Calculated properties

Al$_2$Te$_5$ [Cmc2$_1$] / r²SCAN and r²SCAN+rVV10 / high-frequency dielectric constant 10.6 / ε$_{ion}$ 20.2 / n 3.26 / double refraction 1.139 / below-bandgap Fresnel reflectance 0.281 / α$_{el}$ 41.9 Å³ per formula unit
Li2CaSiO4 [I-42m], at 300 K / DFT (r2SCAN) / 50% thermal conductivity accumulation frequency at 100 nm grain size 134 1/cm / 90% thermal conductivity accumulation frequency at 100 nm grain size 381 1/cm